LC-ωPBE-D3(BJ)/SMD//B3LYP-D4 predicts that HF-induced splitting of Sc(OH)F(H2O)-NHSc(OH)2(H2O) (ScN model cluster) at its Sc–N bond under aqueous conditions (3 additional explicit H₂O, etchant at 1 mol L⁻¹, path starting with binding of the new group at the metal center) (remark: this method missed its lab check; the change with temperature is unreliable; the metal has fewer neighbors than in many solids, so may react far more easily than its film; the metal may hold too few waters; ωB97M-V's barriers on metals are below measured ones; forms with a further bridge, which can be much lower, were left out) has a base-10 logarithm of the per-bond Eyring rate in s⁻¹ at 80 °C and an etchant concentration of 1 mol L⁻¹ of 6.6.